Computed values

## monoclinic ZrO2 (space group P21/c), vacancy of Zr, charge -3, spin 1/2, about C1 symmetry, nucleus: Zr with 7 O at 2.04 to 2.29 Å, 2.06 Å from the atom with the most spin
DD-PBE0 on HSE06 geometries results
remark: this charge is never the stable one; the isotropic part lacks core polarization
b(⁹¹Zr) (axial hf coupling, A∥ = a + 2b): -1.62 MHz